Computed values

K₃ErV₂O₈ (P3̄m1)
functional: r2SCAN+rVV10
E_form: -2.85 eV atom⁻¹

BeB2O4 (C2/c)
functional: r2SCAN+rVV10
E_form: -2.69 eV atom⁻¹

NbRu2Be (Fm-3m)
functional: DFT (r2SCAN)
E_form: -0.34 eV atom⁻¹

IrAgIn4 (I4/mcm)
functional: DFT (r2SCAN)
E_form: -0.15 eV atom⁻¹